Calculations on Zn substituting for Ga in InGaSe2 (P-3m1) (under -1.2% of biaxial strain in the (0001) plane, 1 in 8) with SevenNet-l3i5 (machine-learned potential) (remark: doubtful: it includes the strain energy of another functional's geometry) yield a substitutional energy of 0.62 eV.
Calculations on Nb substituting for Ta in HfTaSe4 (P-3m1) (1 in 4) with rev-vdW-DF2 yield a substitutional energy of -0.18 eV.
Calculations on Te substituting for Se (next to 3 Mo) in TaMoS2Se2 (P3m1) (1 in 8) with MACE-MPA-0 (machine-learned potential) (remark: doubtful: it includes the strain energy of another functional's geometry) yield a substitutional energy of 0.60 eV.
With optB88-vdW, we obtain for tungsten on the niobium site in YNbSe₄ (P2/m, No. 10) (1/4 substitution) (remark: doubtful: it includes the strain energy of another functional's geometry) a substitutional energy of 1.88 eV.
With DFT-PBEsol, we obtain for nickel on the gold site (site 2 of 2) in Au₃Ag₃Sn₂ (Amm2, No. 38) (1/12 substitution) (remark: doubtful: it includes the strain energy of another functional's geometry) a substitutional energy of 0.42 eV.
With DFT-PBEsol, we obtain for copper on the palladium site in palladium diselenide (Pa3̄, No. 205) (1/8 substitution) a substitutional energy of 0.50 eV.
With DFT-PBEsol, we obtain for oxygen on the nitrogen site (next to 4 Ge) in SnGe₅N₈ (R3̄m, No. 166) (1/16 substitution) a substitutional energy of -1.46 eV.
With DFT-PBE, we obtain for molybdenum on the vanadium site in Zr₃VN₄ (P4/mmm, No. 123) (1/4 substitution) a substitutional energy of 1.47 eV.